Relaxed structures from a DFT study of interstitial Hf at the 90° Shockley partial in Si (Fd-3m)

They can include metastable forms and reference structures, such as a clean host or a free molecule. Learned potentials proposed many of the starting structures, and made any amorphous part.

The defect in the dipole's cell (HfSi576), relaxed in r2SCAN:
577
Lattice="18.8433 -18.9121 -0.0004 21.0148 18.9121 -0.0003 0 0 15.3992" pbc="T T T"
Si 16.472 -12.988 0.032
Si 23.093 -12.991 0.042
Si 18.683 -12.203 0.03
Si 25.265 -12.152 0.039
Si 11.936 -9.85 0.022
Si 7.475 -6.664 0.046
Si 9.704 -5.794 0.041
Si 31.663 -2.384 0.038
Si 30.773 3.408 0.008
Si 30.736 5.824 0.008
Si 32.975 6.664 0.03
Si 26.259 9.04 0.004
Si 28.496 9.847 0.028
Si 15.141 12.227 0.038
Si 21.754 12.207 0.031
Si 17.343 12.99 0.023
Si 23.971 12.991 0.042
Si 21.021 -16.154 0.088
Si 16.589 -15.346 0.062
Si 9.694 -3.377 0.064
Si 5.071 -2.753 0.099
Si 38.065 -0.393 0.122
Si 35.854 0.412 0.15
Hf 30.799 0.483 0.06
Si 35.405 2.749 0.074
Si 8.653 2.898 0.127
Si 4.352 3.568 0.095
Si 17.26 15.332 0.051
Si 23.876 15.352 0.079
Si 19.437 16.152 0.071
Si 4.753 -0.396 0.249
Si 2.501 0.401 0.172
Si 9.095 0.619 0.528
Si 11.362 0.632 1.427
Si 15.738 -0.395 1.697
Si 32.745 0.363 1.665
Si 13.144 -3.476 1.824
Si 19.881 -3.546 1.84
Si 28.585 -2.991 1.847
Si 15.442 -2.742 1.824
Si 22.115 -2.748 1.84
Si 28.843 -0.696 1.752
Si 22.385 -0.399 1.78
Si 17.997 0.399 1.766
Si 24.643 0.386 1.767
Si 18.281 2.75 1.823
Si 24.972 2.727 1.845
Si 11.779 2.914 1.786
Si 20.52 3.548 1.84
Si 13.992 3.604 1.808
Si 14.053 5.944 1.847
Si 21.938 -9.858 1.921
Si 15.301 -9.834 1.922
Si 28.525 -9.783 1.873
Si 17.529 -9.054 1.915
Si 24.132 -9.058 1.916
Si 10.816 -9.034 1.949
Si 30.733 -6.752 1.869
Si 17.553 -6.692 1.878
Si 24.136 -6.721 1.884
Si 26.337 -5.964 1.87
Si 13.082 -5.858 1.876
Si 19.782 -5.905 1.875
Si 32.864 -5.817 1.923
Si 26.376 -3.641 1.859
Si 32.746 -3.425 1.905
Si 31.995 2.627 1.936
Si 27.286 3.44 1.869
Si 27.353 5.831 1.892
Si 20.63 5.907 1.873
Si 16.254 6.725 1.868
Si 22.865 6.692 1.885
Si 9.692 6.81 1.864
Si 29.615 9.015 1.947
Si 16.27 9.074 1.903
Si 22.899 9.056 1.918
Si 11.905 9.838 1.871
Si 25.132 9.836 1.93
Si 18.474 9.857 1.915
Si 17.709 -16.147 2.002
Si 19.904 -15.355 2.006
Si 13.116 -13.005 1.963
Si 19.791 -13.001 1.963
Si 15.336 -12.202 1.951
Si 21.986 -12.208 1.961
Si 10.825 -6.628 1.953
Si 6.319 -5.894 1.975
Si 6.248 -3.52 2.012
Si 34.989 -2.821 1.978
Si 8.467 -2.653 2.024
Si 5.448 2.767 2.031
Si 34.217 3.539 1.968
Si 7.575 3.663 2.039
Si 7.515 5.996 1.97
Si 29.611 6.603 1.953
Si 18.438 12.209 1.95
Si 25.108 12.209 1.961
Si 20.639 12.999 1.96
Si 20.539 15.354 1.998
Si 22.738 16.146 2.011
Si 34.852 -0.484 2.061
Si 1.438 -0.404 2.096
Si 39.053 0.408 2.08
Si 5.817 0.419 2.2
Si 8.095 -0.314 2.386
Si 30.668 0.545 2.672
Si 12.376 -0.305 3.42
Si 27.813 0.277 3.642
Si 14.667 0.409 3.597
Si 12.023 -2.648 3.74
Si 19.067 -0.399 3.7
Si 25.584 -0.436 3.727
Si 21.32 0.404 3.716
Si 14.997 2.754 3.724
Si 10.779 3.765 3.736
Si 18.632 -9.851 3.846
Si 25.221 -9.834 3.845
Si 14.17 -9.051 3.842
Si 20.844 -9.062 3.841
Si 27.417 -9.059 3.804
Si 14.194 -6.67 3.806
Si 20.862 -6.705 3.807
Si 27.409 -6.743 3.797
Si 29.629 -6.063 3.799
Si 16.446 -5.904 3.798
Si 23.071 -5.912 3.805
Si 29.617 -3.763 3.798
Si 23.153 -3.559 3.776
Si 16.541 -3.54 3.756
Si 18.799 -2.752 3.762
Si 25.363 -2.785 3.772
Si 28.378 2.607 3.794
Si 21.603 2.754 3.763
Si 17.217 3.549 3.751
Si 23.868 3.536 3.773
Si 17.32 5.908 3.787
Si 23.973 5.899 3.805
Si 10.784 6.071 3.776
Si 19.538 6.7 3.801
Si 26.231 6.657 3.816
Si 13.001 6.754 3.775
Si 26.259 9.041 3.848
Si 12.998 9.077 3.794
Si 19.569 9.058 3.834
Si 21.786 9.845 3.846
Si 15.178 9.897 3.814
Si 15.128 12.25 3.835
Si 21.017 -16.159 3.939
Si 16.559 -15.356 3.916
Si 16.46 -12.995 3.884
Si 23.086 -12.999 3.893
Si 18.673 -12.21 3.882
Si 25.258 -12.165 3.889
Si 11.934 -9.856 3.871
Si 7.477 -6.668 3.892
Si 9.705 -5.795 3.89
Si 9.696 -3.378 3.912
Si 5.071 -2.755 3.949
Si 31.718 -2.811 3.944
Si 35.358 2.76 3.915
Si 30.712 3.326 3.861
Si 4.348 3.562 3.945
Si 30.74 5.767 3.883
Si 32.96 6.659 3.881
Si 28.498 9.843 3.872
Si 21.754 12.206 3.88
Si 17.332 12.999 3.88
Si 23.971 12.99 3.891
Si 17.234 15.343 3.92
Si 23.875 15.35 3.929
Si 19.411 16.159 3.922
Si 37.951 -0.394 3.998
Si 2.501 0.398 4.028
Si 35.685 0.407 4.044
Si 8.655 2.898 3.976
Si 4.755 -0.397 4.101
Si 9.102 0.62 4.376
Si 31.044 -0.637 4.596
Si 11.367 0.633 5.274
Si 28.845 -0.691 5.49
Si 15.739 -0.394 5.549
Si 17.998 0.4 5.622
Si 11.781 2.915 5.635
Si 28.519 -9.8 5.726
Si 30.728 -6.791 5.727
Si 17.547 -6.698 5.73
Si 24.13 -6.726 5.735
Si 26.331 -5.972 5.72
Si 13.081 -5.858 5.726
Si 19.776 -5.908 5.729
Si 26.354 -3.649 5.702
Si 13.144 -3.476 5.674
Si 19.873 -3.549 5.697
Si 28.552 -2.98 5.702
Si 15.442 -2.741 5.675
Si 22.103 -2.748 5.7
Si 22.344 -0.395 5.664
Si 24.576 0.403 5.656
Si 24.948 2.74 5.706
Si 18.28 2.752 5.675
Si 20.519 3.548 5.692
Si 27.251 3.474 5.705
Si 13.994 3.605 5.656
Si 14.054 5.945 5.695
Si 20.63 5.907 5.723
Si 27.338 5.853 5.743
Si 16.253 6.731 5.709
Si 22.865 6.692 5.734
Si 9.689 6.797 5.716
Si 16.266 9.083 5.736
Si 11.902 9.808 5.726
Si 17.7 -16.149 5.848
Si 13.097 -13.018 5.812
Si 19.787 -13.004 5.813
Si 15.323 -12.213 5.804
Si 21.983 -12.212 5.811
Si 21.935 -9.861 5.772
Si 15.292 -9.843 5.772
Si 17.522 -9.061 5.766
Si 24.128 -9.062 5.767
Si 10.814 -9.035 5.797
Si 10.826 -6.629 5.803
Si 32.895 -5.951 5.795
Si 6.321 -5.897 5.822
Si 32.821 -3.616 5.844
Si 34.967 -2.763 5.847
Si 31.951 2.677 5.841
Si 34.181 3.524 5.833
Si 7.512 5.989 5.82
Si 29.601 6.613 5.79
Si 29.611 9.02 5.797
Si 22.898 9.055 5.766
Si 25.132 9.835 5.777
Si 18.474 9.855 5.762
Si 18.434 12.206 5.798
Si 25.109 12.207 5.809
Si 20.634 12.999 5.806
Si 20.53 15.355 5.842
Si 19.897 -15.358 5.854
Si 6.25 -3.523 5.859
Si 8.469 -2.655 5.872
Si 1.419 -0.408 5.936
Si 39.023 0.403 5.919
Si 5.449 2.763 5.88
Si 7.575 3.658 5.889
Si 22.731 16.143 5.857
Si 34.589 -0.418 5.973
Si 5.826 0.417 6.045
Si 8.102 -0.315 6.233
Si 32.317 0.361 6.215
Si 12.376 -0.303 7.271
Si 27.945 0.305 7.431
Si 14.668 0.411 7.449
Si 25.678 -0.412 7.537
Si 27.414 -6.742 7.645
Si 29.634 -6.066 7.647
Si 16.443 -5.906 7.65
Si 29.627 -3.765 7.626
Si 16.537 -3.542 7.609
Si 23.169 -3.545 7.629
Si 18.794 -2.752 7.618
Si 25.385 -2.76 7.618
Si 12.023 -2.646 7.59
Si 19.054 -0.398 7.566
Si 21.301 0.408 7.593
Si 28.378 2.648 7.618
Si 14.997 2.757 7.575
Si 21.595 2.757 7.622
Si 23.857 3.544 7.633
Si 17.216 3.556 7.601
Si 10.779 3.76 7.587
Si 17.316 5.919 7.636
Si 10.784 6.064 7.628
Si 13.001 6.745 7.629
Si 16.46 -12.995 7.733
Si 23.088 -12.998 7.742
Si 18.674 -12.209 7.732
Si 25.259 -12.165 7.739
Si 11.929 -9.857 7.722
Si 18.634 -9.849 7.696
Si 25.222 -9.833 7.696
Si 14.167 -9.054 7.693
Si 20.847 -9.057 7.692
Si 27.419 -9.059 7.655
Si 7.476 -6.664 7.742
Si 14.191 -6.672 7.657
Si 20.869 -6.699 7.658
Si 23.081 -5.901 7.656
Si 9.706 -5.795 7.74
Si 30.718 3.38 7.741
Si 30.715 5.793 7.732
Si 23.969 5.906 7.66
Si 19.538 6.698 7.652
Si 26.226 6.669 7.67
Si 32.95 6.656 7.734
Si 26.256 9.048 7.702
Si 13 9.064 7.651
Si 19.567 9.055 7.683
Si 21.785 9.844 7.695
Si 28.496 9.849 7.722
Si 15.192 9.854 7.678
Si 15.156 12.188 7.714
Si 21.753 12.204 7.726
Si 17.335 13.003 7.726
Si 23.971 12.986 7.738
Si 21.018 -16.158 7.784
Si 16.56 -15.356 7.765
Si 9.697 -3.378 7.762
Si 31.751 -2.872 7.795
Si 5.071 -2.757 7.794
Si 37.943 -0.399 7.841
Si 35.36 2.753 7.769
Si 8.655 2.895 7.826
Si 4.349 3.562 7.793
Si 23.874 15.347 7.774
Si 17.233 15.356 7.766
Si 19.415 16.156 7.774
Si 4.759 -0.399 7.939
Si 2.509 0.398 7.857
Si 35.673 0.392 7.88
Si 31.315 -0.593 8.186
Si 9.102 0.618 8.226
Si 11.365 0.632 9.125
Si 29.076 -0.619 9.217
Si 15.733 -0.393 9.405
Si 26.422 -3.593 9.538
Si 13.142 -3.475 9.525
Si 19.881 -3.544 9.546
Si 28.638 -2.903 9.526
Si 15.439 -2.74 9.527
Si 22.114 -2.742 9.549
Si 22.394 -0.392 9.507
Si 17.989 0.404 9.481
Si 24.654 0.397 9.485
Si 24.967 2.743 9.55
Si 18.277 2.755 9.528
Si 11.78 2.914 9.487
Si 20.517 3.55 9.549
Si 13.993 3.605 9.509
Si 15.294 -9.842 9.622
Si 21.947 -9.848 9.621
Si 28.521 -9.8 9.576
Si 17.525 -9.058 9.616
Si 10.815 -9.032 9.65
Si 24.142 -9.042 9.616
Si 30.732 -6.787 9.58
Si 17.551 -6.695 9.58
Si 24.157 -6.699 9.582
Si 13.08 -5.857 9.577
Si 19.781 -5.904 9.579
Si 26.363 -5.931 9.566
Si 27.269 3.478 9.551
Si 14.054 5.944 9.551
Si 20.628 5.908 9.576
Si 27.339 5.857 9.593
Si 29.597 6.628 9.646
Si 16.254 6.727 9.571
Si 22.864 6.694 9.59
Si 9.69 6.797 9.566
Si 29.609 9.031 9.65
Si 16.27 9.075 9.61
Si 22.897 9.057 9.619
Si 11.903 9.811 9.577
Si 25.131 9.836 9.632
Si 18.475 9.854 9.611
Si 18.438 12.205 9.644
Si 17.711 -16.146 9.692
Si 19.906 -15.351 9.7
Si 13.1 -13.02 9.661
Si 19.795 -12.996 9.661
Si 15.325 -12.212 9.652
Si 21.991 -12.202 9.66
Si 10.825 -6.627 9.654
Si 32.91 -5.972 9.652
Si 6.319 -5.894 9.672
Si 32.846 -3.644 9.701
Si 6.248 -3.521 9.708
Si 34.983 -2.764 9.704
Si 8.468 -2.654 9.721
Si 39.066 0.409 9.732
Si 31.967 2.665 9.69
Si 5.449 2.763 9.727
Si 34.193 3.522 9.687
Si 7.575 3.658 9.738
Si 7.513 5.989 9.67
Si 25.108 12.208 9.661
Si 20.639 12.996 9.656
Si 20.537 15.35 9.691
Si 22.737 16.142 9.704
Si 1.447 -0.406 9.767
Si 34.633 -0.415 9.845
Si 5.824 0.417 9.891
Si 32.344 0.331 10.013
Si 8.099 -0.315 10.082
Si 12.37 -0.304 11.123
Si 28.1 0.308 11.237
Si 14.659 0.41 11.301
Si 12.02 -2.647 11.441
Si 19.073 -0.397 11.411
Si 25.785 -0.407 11.365
Si 21.332 0.404 11.433
Si 14.994 2.755 11.427
Si 10.778 3.762 11.438
Si 18.642 -9.842 11.544
Si 25.228 -9.825 11.544
Si 14.17 -9.051 11.543
Si 20.855 -9.049 11.541
Si 27.424 -9.048 11.503
Si 14.193 -6.67 11.506
Si 20.88 -6.691 11.506
Si 27.424 -6.729 11.492
Si 29.641 -6.043 11.496
Si 16.445 -5.904 11.498
Si 23.095 -5.89 11.502
Si 29.647 -3.737 11.471
Si 16.54 -3.54 11.458
Si 23.193 -3.534 11.469
Si 18.798 -2.749 11.465
Si 25.417 -2.745 11.454
Si 28.418 2.656 11.458
Si 21.608 2.755 11.472
Si 23.876 3.536 11.484
Si 17.213 3.553 11.455
Si 17.317 5.913 11.492
Si 23.972 5.901 11.513
Si 10.784 6.068 11.48
Si 19.537 6.7 11.503
Si 26.229 6.66 11.527
Si 13 6.752 11.482
Si 13 9.074 11.507
Si 19.569 9.057 11.534
Si 21.786 9.845 11.547
Si 15.187 9.875 11.544
Si 21.023 -16.155 11.632
Si 16.579 -15.345 11.613
Si 16.472 -12.988 11.58
Si 23.092 -12.994 11.591
Si 18.684 -12.201 11.58
Si 25.262 -12.159 11.588
Si 11.933 -9.854 11.573
Si 7.473 -6.66 11.593
Si 9.704 -5.793 11.59
Si 9.694 -3.376 11.613
Si 5.074 -2.755 11.645
Si 35.388 2.755 11.615
Si 30.743 3.39 11.585
Si 4.353 3.566 11.641
Si 30.728 5.8 11.576
Si 32.961 6.658 11.585
Si 26.257 9.044 11.556
Si 28.493 9.854 11.573
Si 15.148 12.218 11.598
Si 21.755 12.205 11.578
Si 17.342 12.995 11.574
Si 23.972 12.989 11.59
Si 17.245 15.34 11.615
Si 23.878 15.349 11.624
Si 19.426 16.152 11.621
Si 31.789 -2.893 11.652
Si 38.033 -0.395 11.658
Si 2.514 0.401 11.703
Si 35.811 0.414 11.674
Si 8.653 2.897 11.677
Si 4.762 -0.397 11.789
Si 31.429 -0.604 12
Si 9.095 0.618 12.078
Si 11.359 0.632 12.977
Si 29.159 -0.632 13.09
Si 15.734 -0.394 13.249
Si 22.426 -0.396 13.347
Si 17.992 0.401 13.32
Si 24.709 0.383 13.315
Si 11.778 2.913 13.337
Si 28.525 -9.786 13.427
Si 30.737 -6.755 13.437
Si 17.553 -6.694 13.427
Si 24.163 -6.694 13.431
Si 13.081 -5.856 13.426
Si 19.785 -5.903 13.425
Si 26.369 -5.923 13.413
Si 26.431 -3.587 13.379
Si 13.142 -3.475 13.374
Si 19.889 -3.543 13.391
Si 28.647 -2.903 13.388
Si 15.439 -2.74 13.375
Si 22.127 -2.743 13.391
Si 24.99 2.732 13.404
Si 18.279 2.752 13.376
Si 27.301 3.451 13.4
Si 13.99 3.604 13.359
Si 20.519 3.55 13.394
Si 27.349 5.841 13.449
Si 14.053 5.944 13.4
Si 20.629 5.909 13.425
Si 16.253 6.727 13.422
Si 22.865 6.693 13.439
Si 9.691 6.808 13.417
Si 11.904 9.836 13.429
Si 17.723 -16.142 13.541
Si 19.915 -15.348 13.55
Si 13.109 -13.03 13.51
Si 19.8 -12.993 13.511
Si 15.332 -12.214 13.5
Si 21.995 -12.198 13.51
Si 15.297 -9.842 13.47
Si 21.951 -9.844 13.47
Si 17.527 -9.057 13.464
Si 10.817 -9.029 13.498
Si 24.146 -9.037 13.465
Si 10.825 -6.625 13.503
Si 6.319 -5.894 13.525
Si 32.895 -5.886 13.531
Si 34.986 -2.787 13.543
Si 32.012 2.603 13.482
Si 34.218 3.505 13.545
Si 7.515 5.995 13.52
Si 29.598 6.634 13.483
Si 29.61 9.036 13.498
Si 16.269 9.077 13.462
Si 22.898 9.057 13.469
Si 25.132 9.836 13.483
Si 18.477 9.852 13.462
Si 18.442 12.201 13.494
Si 25.108 12.208 13.512
Si 20.641 12.996 13.507
Si 20.546 15.351 13.54
Si 6.247 -3.52 13.561
Si 8.466 -2.653 13.573
Si 1.461 -0.402 13.622
Si 34.863 -0.425 13.621
Si 39.089 0.415 13.586
Si 5.448 2.766 13.579
Si 7.574 3.662 13.589
Si 22.744 16.145 13.554
Si 32.786 -3.534 13.652
Si 32.664 0.284 13.694
Si 5.816 0.419 13.746
Si 8.093 -0.314 13.935
Si 12.371 -0.304 14.971
Si 28.037 0.26 15.107
Si 14.662 0.409 15.148
Si 25.737 -0.459 15.243
Si 19.07 -0.399 15.247
Si 27.437 -6.699 15.343
Si 29.652 -5.98 15.346
Si 16.447 -5.903 15.347
Si 29.709 -3.658 15.331
Si 16.542 -3.54 15.305
Si 23.179 -3.549 15.32
Si 18.8 -2.751 15.309
Si 25.409 -2.794 15.313
Si 12.021 -2.647 15.29
Si 21.325 0.404 15.259
Si 28.426 2.625 15.336
Si 14.995 2.754 15.275
Si 21.608 2.754 15.313
Si 23.875 3.534 15.324
Si 17.215 3.551 15.302
Si 10.777 3.764 15.287
Si 17.318 5.91 15.34
Si 10.783 6.069 15.328
Si 12.999 6.754 15.328
Si 18.64 -9.844 15.394
Si 25.235 -9.816 15.394
Si 20.852 -9.054 15.389
Si 14.174 -9.05 15.392
Si 27.431 -9.025 15.352
Si 14.195 -6.669 15.355
Si 20.873 -6.697 15.354
Si 23.087 -5.903 15.351
Si 23.975 5.898 15.359
Si 19.537 6.701 15.353
Si 26.233 6.655 15.375
Si 12.999 9.077 15.351
Si 19.569 9.059 15.386
Si 21.786 9.846 15.397
Si 15.185 9.882 15.39
